Computed values

crystal	symmetry	theory	volume [Å³/atom]
SnSrF₆	R3̄m	PET-MAD-S 1.6+D3(BJ) (machine-learned potential)	13.6